First-principles data

Calculations on In on Si's site near the interface of SiO2 on Si(001) (3.6 Å into the Si from interface 1) with TASK (remark: one site in one model; shallow levels aren't counted) yield a thermodynamically stable charge state with the Fermi level at the Si valence band maximum of 0.00 e and a defect charge state with the Fermi level at the Si conduction band edge of -1 e.

Calculations on interstitial H near the interface of HfO2/SiO2 on Si(110) (2.7 Å into the amorphous SiO2 from interface 4, the lower (110) face of Si against SiO2, bonded to 1 O at charge +1, bonded to 1 H at charge -1) with DFT (r2SCAN) (remark: one site in one model; shallow levels aren't counted; the defect moves or rebonds away from this site; its depth differs with its charge) yield a thermodynamically stable charge state with the Fermi level at the Si valence band maximum of 1 e and a defect charge state with the Fermi level at the Si conduction band edge of -1 e.